Simulation summary

[r²SCAN] Ti3GeO8 (C222): ΔEf = -2.92 eV/atom
[r²SCAN+rVV10] TaIrTe4(001) [Pmn21]/Hf(10-11) [P63/mmc] junction: interface separation energy = 1.73 J m⁻², d_min (film–substrate) = 2.69 angstrom, Φ(film) − Φ(substrate) = 0.564 eV
[r²SCAN+rVV10 with HSE06 band edges] P-3m1 SnS2(0001) on R-3m Sr3P2O8(0001): valence band step from the substrate to the film = -1.10 eV, conduction band step from the substrate to the film = -6.35 eV
[r²SCAN with hybrid band edges] amorphous Y2Zr2O7 on 4H-SiC (remark: a learned potential made the glass): valence band step from the insulator to the semiconductor = 2.44 eV
[r²SCAN+rVV10] Al(100) [Fm-3m]/CrB4(101) [Pnnm] junction: interface separation energy = 2.58 J m⁻², d_min (film–substrate) = 2.24 angstrom, Φ(film) − Φ(substrate) = -1.05 eV
[r²SCAN+rVV10 with HSE06 band edges] interface between Pt3Sn(111) and corundum-type Al2O3(11−20): electron injection barrier = 3.83 eV
[r²SCAN+rVV10] 2D heterostructure WSe2/MoSe2: binding energy per unit area = 17.4 meV/Å^2, separation between the two sheets = 3.55 angstrom, potential step due to the interface dipole = -0.0454 eV